DFT results

According to DFT (r2SCAN), an Ag–N defect pair (Ag(Zn)–N(O)) in wurtzite zinc oxide (remark: at or just beyond a band edge in HSE06) has a (-1/-2) level relative to the valence band maximum of 1.85 eV.
At the r2SCAN+rVV10 with HSE06 band edges level, Se on Tl's site in Tl2HfSe3 (P21/m) (site 2e at 0.06 0.25 0.16) shows a (+1/-1) level relative to the valence band maximum of 0.11 eV and a (+1/-1) level's depth below the conduction band minimum of 0.92 eV.
At the r2SCAN with HSE06 band edges level, Al-site Si (Si(Al)) in CuAlGeS₄ (I4̄) shows a (-1/-2) level relative to the valence band maximum of 2.78 eV, a (-1/-2) level's depth below the conduction band minimum of 0.19 eV, a (-2/-3) level relative to the valence band maximum of 2.91 eV and a (-2/-3) level's depth below the conduction band minimum of 0.06 eV.
At the hybrid DFT (HSE06) level, a Be–Ca defect pair (Be(Al)–Ca(Al)) in wurtzite aluminum nitride (remark: the host may rearrange around Be_Al–Ca_Al(+1)) shows a (+1/0) level relative to the valence band maximum of 0.66 eV and a (+1/0) level's depth below the conduction band minimum of 4.93 eV.